Al3Os2 (I4/mmm) by RPBE on rescaled r²SCAN geometries (remark: not checked against measurements) => bulk ballistic conductance per area at 300 K (along [100]) 0.537 ×10¹⁵ S/m²
Al3Zr (I4/mmm), D023 structure by DFT-r2SCAN (remark: not checked against measurements) => bulk ballistic conductance per area at 300 K (along [1-1-1]) 0.313 ×10¹⁵ S/m²
Al3Pd2 (P-3m1) by PBEsol on rescaled r²SCAN geometries (remark: not checked against measurements) => bulk ballistic conductance per area at 300 K (along [2-1-10]) 0.558 ×10¹⁵ S/m²
Al3Hf (I4/mmm), D022 structure by RPBE on rescaled r²SCAN geometries (remark: not checked against measurements) => bulk ballistic conductance per area at 300 K (along [100]) 0.510 ×10¹⁵ S/m²
HfN (Fm-3m) by PBEsol on rescaled r²SCAN geometries (remark: not checked against measurements) => bulk ballistic conductance per area at 300 K (along [10-1]) 1.17 ×10¹⁵ S/m²
ZrSi2 (Cmcm) by PBEsol on rescaled r²SCAN geometries (remark: not checked against measurements) => bulk ballistic conductance per area at 300 K (along [100]) 0.340 ×10¹⁵ S/m²
NW2 (I41/amd) by PBEsol + non-self-consistent spin-orbit coupling on rescaled r²SCAN geometries (remark: not checked against measurements) => bulk ballistic conductance per area at 300 K (along [001]) 0.707 ×10¹⁵ S/m²